Computed values

When a vacancy of Sb in zinc-blende GaSb (F-43m) (net spin 1 μB at charge 0 and 0 μB at charge -1) is calculated with HSE06 (remark: one charge is never the lowest (negative U); the same atoms are lower as another defect), the mass-weighted displacement ΔQ between the charge states (0/-1) is 18.00 amu^½ Å and the largest displacement of an atom between the charge states (0/-1) is 1.11 Å. When a defect pair of a vacant O site and Ge at the Si position in low quartz (SiO2) (spin state with total moment 1 μB for defect charge +1 and 0 μB for defect charge 0, metastable form of the defect at charge 0) is calculated with HSE06 (remark: one charge is never the lowest (negative U)), the mass-weighted displacement ΔQ between the charge states (+1/0) is 3.37 amu^½ Å and the largest displacement of an atom between the charge states (+1/0) is 0.36 Å. We ran r2SCAN on N at the O position in cubic Y2O3 (overall spin moment 1 μB when the defect charge is +2, 0 μB when it is +1) (remark: one charge is never the lowest (negative U); the spin is unsure) and found that its mass-weighted displacement ΔQ between the charge states (+2/+1) is 2.12 amu^½ Å and its largest displacement of an atom between the charge states (+2/+1) is 0.12 Å. We ran DD-r2SCAN on Si on Ga's site next to a vacancy of In in InGaZnO4 (P2/m) (with its cations ordered, on the In site with 6 O neighbours at a mean 2.19 Å, net spin 1 μB at charge -1 and 0 μB at charge -2) and found that its mass-weighted displacement ΔQ between the charge states (-1/-2) is 3.18 amu^½ Å and its largest displacement of an atom between the charge states (-1/-2) is 0.20 Å. We ran DD-r2SCAN on Bi at the La position in A-La2O3 (overall spin moment 1 μB when the defect charge is -1, 0 μB when it is -2) (remark: one charge is never the lowest (negative U); the same atoms are lower as another defect) and found that its mass-weighted displacement ΔQ between the charge states (-1/-2) is 4.55 amu^½ Å and its largest displacement of an atom between the charge states (-1/-2) is 0.32 Å. We ran DD-r2SCAN on a defect pair of a H interstitial and a Sn substitutional in cubic diamond (C) (overall spin moment 0 μB when the defect charge is +1, 1 μB when it is 0) (remark: the pair isn't bound at some charges) and found that its mass-weighted displacement ΔQ between the charge states (+1/0) is 2.17 amu^½ Å and its largest displacement of an atom between the charge states (+1/0) is 0.78 Å. We ran HSE06 on Ga interstitial near the amorphous Al2O3/amorphous InGaZn4O7 interface (4.7 Å into the amorphous Al2O3 from interface 1, bonded to 5 O at charge +3, bonded to 1 Al + 2 O at charge +1) (remark: one site in one model; one charge is only metastable; not converged with the cell's size; this method missed its lab check; includes rebonding) and found that its mass-weighted displacement ΔQ between the charge states (+3/+1) is 20.9 amu^½ Å. We ran HSE06 on interstitial O near the interface of Hf0.5Zr0.5O2/SiO2 on Si(001) (1.5 Å into the amorphous SiO2 from interface 2, the first interface of SiO2 with Hf0.5Zr0.5O2, bonded to 1 O + 1 Si at charge 0, bonded to 2 Si at charge -2) (remark: one site in one model; one charge is only metastable; the defect moves or rebonds away from this site; its depth differs with its charge; this method missed its lab check; includes rebonding) and found that its mass-weighted displacement ΔQ between the charge states (0/-1) is 6.1 amu^½ Å. When an Ag interstitial in sapphire (Al2O3) (overall spin moment 1 μB when the defect charge is +2, 0 μB when it is +1) is calculated with DD-r2SCAN (remark: the same atoms are lower as another defect), the mass-weighted displacement ΔQ between the charge states (+2/+1) is 1.40 amu^½ Å and the largest displacement of an atom between the charge states (+2/+1) is 0.11 Å. When a Si vacancy near the SiO2/Si(111) interface (8.0 Å into the Si from interface 1, Si coordination 4) is calculated with HSE06 (remark: one site in one model; this method missed its lab check; includes rebonding), the mass-weighted displacement ΔQ between the charge states (0/-2) is 11.0 amu^½ Å. We ran HISS on a defect pair of a vacant Ga site and Zn at the Ga position in hexagonal GaN (spin state with total moment 2 μB for defect charge -2 and 1 μB for defect charge -3, metastable form of the defect at charge -3) (remark: the pair isn't bound at some charges) and found that its mass-weighted displacement ΔQ between the charge states (-2/-3) is 1.74 amu^½ Å and its largest displacement of an atom between the charge states (-2/-3) is 0.11 Å. When Os on Cd's site in zinc-blende CdTe (F-43m) (net spin 2 μB at charge 0 and 3 μB at charge -1) is calculated with DD-r2SCAN (remark: the spin is unsure), the mass-weighted displacement ΔQ between the charge states (0/-1) is 4.46 amu^½ Å and the largest displacement of an atom between the charge states (0/-1) is 0.15 Å. When Ni on Mg's site in MgO (Fm-3m) (net spin 0 μB at charge +2 and 1 μB at charge +1) is calculated with r2SCAN, the mass-weighted displacement ΔQ between the charge states (+2/+1) is 1.41 amu^½ Å and the largest displacement of an atom between the charge states (+2/+1) is 0.20 Å. We ran HISS on a defect pair of a vacant O site and Mg at the Hf position in ordered Hf0.5Zr0.5O2 (#7) (at an O site coordinated by 2 Hf and 2 Zr (mean distance 2.19 Å), magnetic moment 1 μB in charge state -1 and 0 μB in charge state -2, metastable configuration in charge state -1) and found that its mass-weighted displacement ΔQ between the charge states (-1/-2) is 2.43 amu^½ Å and its largest displacement of an atom between the charge states (-1/-2) is 0.11 Å. When a defect pair of a Bi substitutional and an Au substitutional in diamond cubic Si (spin state with total moment 3 μB for defect charge +1 and 2 μB for defect charge 0, metastable form of the defect at charge 0) is calculated with HSE06 (remark: the spin is unsure), the mass-weighted displacement ΔQ between the charge states (+1/0) is 2.04 amu^½ Å and the largest displacement of an atom between the charge states (+1/0) is 0.09 Å. We ran HSE06 on Se at the O position in bixbyite In2O3 (overall spin moment 1 μB when the defect charge is +1, 0 μB when it is 0) (remark: one charge is never the lowest (negative U)) and found that its mass-weighted displacement ΔQ between the charge states (+1/0) is 4.49 amu^½ Å and its largest displacement of an atom between the charge states (+1/0) is 0.34 Å. When interstitial O near the interface of Al2O3 on cation-terminated In0.5Ga0.5As(001) (0.7 Å into the In0.5Ga0.5As from interface 2, the lower cation-terminated (001) face of In0.5Ga0.5As against Al2O3, bonded to 1 As + 1 In at charge +2, bonded to 1 Al + 1 Ga + 1 In at charge -2) is calculated with HSE06 (remark: one site in one model; one charge is only metastable; includes a wider rearrangement of the stack; the defect moves or rebonds away from this site; not converged with the cell's size; its depth differs with its charge; this method missed its lab check; includes rebonding), the mass-weighted displacement ΔQ between the charge states (0/-1) is 25.5 amu^½ Å. When a defect pair of a F interstitial and Si on the C site in 4H-SiC (#186) (cubic-like C lattice site (k), N↑ − N↓ = 1 at charge +2 and 0 at charge +1 (moments in μB), local-minimum but not lowest-energy structure at charge +1) is calculated with HSE06 (remark: one charge is never the lowest (negative U)), the mass-weighted displacement ΔQ between the charge states (+2/+1) is 1.81 amu^½ Å and the largest displacement of an atom between the charge states (+2/+1) is 0.22 Å. We ran HSE06 on interstitial H near the interface of HfSiO4 on Si(001) (0.2 Å into the amorphous HfSiO4 from interface 1, the upper (001) face of Si against HfSiO4, bonded to 1 Hf + 1 Si at charge +1, bonded to 1 Si at charge -1) (remark: one site in one model; one charge is only metastable; includes a wider rearrangement of the stack; not converged with the cell's size; this method missed its lab check; includes rebonding) and found that its mass-weighted displacement ΔQ between the charge states (+1/-1) is 15.5 amu^½ Å. We ran HSE06 on O interstitial near the amorphous La2O3/amorphous SiO2 interface (at a depth of 5.3 Å in amorphous La2O3 from interface 1, bonded to 3 La + 1 O for q = +2 and to 4 La for q = -2) (remark: one site in one model; this method missed its lab check; includes rebonding) and found that its mass-weighted displacement ΔQ between the charge states (+2/0) is 25.5 amu^½ Å. When O interstitial near the amorphous HfO2/amorphous SiO2 interface (d = 5.3 Å from interface 1 into a-HfO2, bonding: 2 O (q = +2), 3 Hf (q = -2)) is calculated with HSE06 (remark: one site in one model; the defect moves or rebonds away from this site; not converged with the cell's size; this method missed its lab check; includes rebonding), the mass-weighted displacement ΔQ between the charge states (+2/0) is 26.3 amu^½ Å. When zinc on the hafnium site near the interface of a-HfO2 on a-In3GaZn2O8 (site in the amorphous HfO2 film, 2.0 Å off interface 1, CN = 8 (O)) is calculated with HSE06 (remark: one site in one model; includes a wider rearrangement of the stack; involves a charge at which the stack's own anions bond to each other; not converged with the cell's size; this method missed its lab check; includes rebonding), the mass-weighted displacement ΔQ between the charge states (0/-2) is 31.1 amu^½ Å. We ran HSE06 on N at the O position in rutile GeO2 (#136) (spin state with total moment 1 μB for defect charge +2 and 0 μB for defect charge +1, metastable form of the defect at charge +2) (remark: one charge is never the lowest (negative U)) and found that its mass-weighted displacement ΔQ between the charge states (+2/+1) is 3.08 amu^½ Å and its largest displacement of an atom between the charge states (+2/+1) is 0.38 Å. We ran HSE06 on Ga vacancy (V_Ga) near the heterojunction of pseudomorphic Al0.5Ga0.5N with GaN(0001) (Ga-polar (0001) GaN/Al0.5Ga0.5N interface 1, 4.1 Å into the Al0.5Ga0.5N, site with 4 N bonds) (remark: one site in one model; the defect moves or rebonds away from this site; this method missed its lab check; includes rebonding) and found that its mass-weighted displacement ΔQ between the charge states (+3/0) is 11.3 amu^½ Å. When an S vacancy near the interface of amorphous SiO2 on monolayer MoS2 (1.5 Å into the monolayer MoS2 from interface 2, at a site bonded to 3 Mo) is calculated with HSE06+D3(BJ) (remark: one site in one model; one charge is only metastable; the defect moves or rebonds away from this site; includes a wider rearrangement of the stack; not converged with the cell's size; this method missed its lab check), the mass-weighted displacement ΔQ between the charge states (+2/+1) is 7.5 amu^½ Å. We ran DD-r2SCAN on a defect pair of Si on the N site and Mg at the Si position in beta-Si3N4 (#176) (on N bonded to 3 Si at 1.74 Å on average, magnetization 0 μB per cell at charge -1 and 1 μB per cell at charge -2, not the lowest-energy form at charge -1) and found that its mass-weighted displacement ΔQ between the charge states (-1/-2) is 3.27 amu^½ Å and its largest displacement of an atom between the charge states (-1/-2) is 0.48 Å. When Be at the Ga position in beta-Ga2O3 (#12) (4-fold O-coordinated Ga site, mean distance 1.84 Å, total magnetic moment 2 μB for q = +1 and 1 μB for q = 0) is calculated with HISS (remark: the same atoms are lower as another defect), the mass-weighted displacement ΔQ between the charge states (+1/0) is 2.88 amu^½ Å and the largest displacement of an atom between the charge states (+1/0) is 0.24 Å. When a defect pair of a vacant O site and Si at the Hf position in monoclinic HfO2 (#14) (on O bonded to 3 Hf at 2.08 Å on average, magnetization 1 μB per cell at charge +1 and 0 μB per cell at charge 0, not the lowest-energy form at charge 0) is calculated with DD-r2SCAN (remark: one charge is never the lowest (negative U)), the mass-weighted displacement ΔQ between the charge states (+1/0) is 3.65 amu^½ Å and the largest displacement of an atom between the charge states (+1/0) is 0.25 Å. We ran HISS on Ti on Ga's site in CuAu-I ordered InGaAs2 (P-4m2) (net spin 0 μB at charge +1 and 1 μB at charge 0) (remark: one charge would lose its carrier to a band) and found that its mass-weighted displacement ΔQ between the charge states (+1/0) is 1.81 amu^½ Å and its largest displacement of an atom between the charge states (+1/0) is 0.07 Å. When Hf on Si's site near the interface of orthorhombic Hf0.5Zr0.5O2(100) on amorphous SiO2 (1.0 Å into the amorphous SiO2 from interface 2, at a site bonded to 5 O) is calculated with HSE06 (remark: one site in one model; a metastable level; involves a charge at which the stack's own anions bond to each other; this method missed its lab check; includes rebonding), the mass-weighted displacement ΔQ between the charge states (+2/+1) is 9.9 amu^½ Å. We ran HSE06 on a P vacancy near the interface of Al2O3 on In-terminated InP(001) (7.9 Å into the InP from interface 2, the lower cation-terminated (001) face of InP against Al2O3, at a site bonded to 4 In) (remark: one site in one model; this method missed its lab check; includes rebonding) and found that its mass-weighted displacement ΔQ between the charge states (+3/+1) is 20.0 amu^½ Å. We ran DD-r2SCAN on a defect pair of a vacant Si site and B at the Si position in zinc-blende Si0.5Ge0.5 (atomically ordered alloy, net magnetization 1 μB/cell (q = -2), 0 μB/cell (q = -3)) (remark: the spin is unsure; the same atoms are lower as another defect; the pair isn't bound at some charges) and found that its mass-weighted displacement ΔQ between the charge states (-2/-3) is 3.71 amu^½ Å and its largest displacement of an atom between the charge states (-2/-3) is 0.22 Å.